DFT results

crystal	symmetry	system	functional	remark	result
PbSrHfSnO6	Pmmm, No. 47	at 6 GPa	DFT-PBE	doubtful	hole conductivity effective mass (directional harmonic mean) 0.624 m_e
YScInN3	I4mm, No. 107	-1% biaxial strain in the (100) plane	GLLB-SC	-	hole conductivity effective mass (directional harmonic mean) 0.500 m_e
SnSi5C6	R3, No. 146	-0.8% biaxial strain in the (0001) plane	DFT-PBEsol	-	hole conductivity effective mass (directional harmonic mean) 0.631 m_e; total energy per atom referenced to zero strain 2.486 meV atom⁻¹; average in-plane normal stress (+ tensile, − compressive) -4.446 GPa
PI3	R-3	at 4 GPa	rev-vdW-DF2	-	hole conductivity effective mass (directional harmonic mean) 0.536 m_e
SnBr4	P21/c	-	DFT (LDA)	doubtful	hole conductivity effective mass (directional harmonic mean) 2.178 m_e
Sr2TiPbO6	P4/mmm	-	SCAN	doubtful	hole conductivity effective mass (directional harmonic mean) 0.508 m_e
KYS2	R-3m, No. 166	+1.5% uniaxial strain along [11-20], other dimensions held	DFT-r2SCAN	-	hole conductivity effective mass (directional harmonic mean) 0.631 m_e; total energy per atom referenced to zero strain 1.650 meV atom⁻¹; σ (uniaxial, tension positive) 1.432 GPa
Rb2LiLuCl6	R-3m, No. 166	on the lattice of Cs2LiLuCl6	DFT-r2SCAN	-	hole conductivity effective mass (directional harmonic mean) 1.870 m_e
HfSnTe4	I-4, No. 82	+1.2% biaxial strain in the (001) plane	DFT-PBE	-	hole conductivity effective mass (directional harmonic mean) 0.519 m_e; total energy per atom referenced to zero strain 0.124 meV atom⁻¹; average in-plane normal stress (+ tensile, − compressive) 0.075 GPa
Ga3P2As	P3m1, No. 156	+1.5% shear strain between [11-20] and [0001]	DFT-PBEsol	-	hole conductivity effective mass (directional harmonic mean) 0.164 m_e; total energy per atom referenced to zero strain 0.640 meV atom⁻¹; τ_shear 0.661 GPa
h-BN	P63/mmc	-1% biaxial strain in the (0001) plane	rev-vdW-DF2	doubtful	hole conductivity effective mass (directional harmonic mean) 0.919 m_e
GeSi5N8	Pm, No. 6	+1% uniaxial strain along [100]	DFT-PBE	-	hole conductivity effective mass (directional harmonic mean) 1.114 m_e; total energy per atom referenced to zero strain 0.897 meV atom⁻¹; σ (uniaxial, tension positive) 2.779 GPa
SrPbSn2O6	P4/mmm	-	DFT-PBEsol	doubtful	hole conductivity effective mass (directional harmonic mean) 1.311 m_e
zirconium germanate	R-3m, No. 166	+2.4% shear strain between [1-100] and [0001]	DFT-r2SCAN	doubtful	hole conductivity effective mass (directional harmonic mean) 2.524 m_e
ZnSiO3	R32	+2.4% uniaxial strain along [0001]	DFT (LDA)	doubtful	hole conductivity effective mass (directional harmonic mean) 1.258 m_e
Sc2AlGaO6	R3, No. 146	+3.6% biaxial strain in the (0001) plane	DFT-PBEsol	-	hole conductivity effective mass (directional harmonic mean) 0.910 m_e
Al2InGaO6	R3, No. 146	-	rSCAN	doubtful	hole conductivity effective mass (directional harmonic mean) 1.939 m_e
Al4PAsSb2	P3m1, No. 156	-	DFT-PBE	-	hole conductivity effective mass (directional harmonic mean) 0.253 m_e
SnSiO4	C2, No. 5	-	DFT-PBEsol	doubtful	hole conductivity effective mass (directional harmonic mean) 1.912 m_e
Sc8AlInN10	P4/m	+1.5% shear strain between [110] and [001]	DFT-PBEsol	-	hole conductivity effective mass (directional harmonic mean) 0.411 m_e; total energy per atom referenced to zero strain 1.268 meV atom⁻¹; τ_shear 2.447 GPa
indium monoselenide	-	two-dimensional crystal, -0.75% biaxial strain in its plane	PBE+D3(BJ)+SOC	-	hole conductivity effective mass (directional harmonic mean) 4.354 m_e
cubic perovskite silver tantalate	-	-2% biaxial strain in the (001) plane	DFT-PBEsol	doubtful	hole conductivity effective mass (directional harmonic mean) 0.832 m_e
barium calcium tungstate	I4/m, No. 87	+2.4% biaxial strain in the (110) plane	DFT-PBEsol	doubtful	hole conductivity effective mass (directional harmonic mean) 4.715 m_e
lithium bismuthate	R-3c, No. 167	-	PBEsol+D3	doubtful	hole conductivity effective mass (directional harmonic mean) 3.027 m_e